## NaGe3SbTe5 in R3m
r²SCAN+rVV10 results
hole mass (in the ab plane): 0.37 m_e
hole mass (along c): 0.74 m_e

## Mg3 Rh2 Sc3 in P-62m, No. 189
r²SCAN results
volume: 19.8 Å³/atom

## AuTe2S in P-1
r²SCAN+rVV10 results
states at the Fermi level: 0.32 per eV per atom

## Br1 F2 K1 in R-3m, No. 166
r²SCAN results
nearest neighbours (Br–F): 1.98 Å
nearest neighbours (K–F): 2.68 Å